{"compound": "B adsorbed on Si-terminated PtSi(011)", "system": "lattice parameters ordered b < a < c, 1.3 atoms nm⁻² B, most stable position", "method": "rev-vdW-DF2", "remark": "this method missed its lab check on pure metals; metastable, as a structure with a displaced host atom lies lower", "Ead of B with μ_B = E(BH3) − (3/2) E(H2) (gas-phase molecules, negative if exothermic) [eV]": 0.39}
{"compound": "GaAs (gallium monoarsenide)", "system": "Sn_Ga-V_Ga pair, charge -1, spin 1/2, about C1 symmetry, nucleus: As with 4 Ga at 2.45 to 2.48 Å, 4.07 Å from the atom with the most spin, the higher in isotropic coupling's size of 2 such", "method": "PBEsol on HSE06 geometries", "remark": "probably depends on the cell's size; sensitive to the k-mesh; the isotropic part lacks core polarization; in a test radical the isotropic part was over 25% off the all-electron value", "A_iso(⁷⁵As) [MHz]": 18.0, "b(⁷⁵As) (anisotropic hf term, A∥ = a + 2b) [MHz]": 16.8}